Computed values

Calculations on the initial uptake of MoO2Br2 after the inhibitor (dimethylamino)trimethylsilane (100 Pa; a full layer wherever it stays) on clean Mo(110) compared with amorphous SiO₂ with an OH density of 4.1 nm⁻² (precursor at 10 Pa) with transition-state theory on r2SCAN+rVV10 (no better than guessing on published processes) (remark: this method missed its lab check on sticking probabilities; first steps on ideal surfaces, not a film's selectivity; one patch of a glass that a learned potential made; the slab has a lower form; this approach missed its lab check on selectivity; uptake on Mo(110) may be too high) yield a log10 of the Mo(110)/SiO₂ uptake rate ratio at 250 °C of 13.3.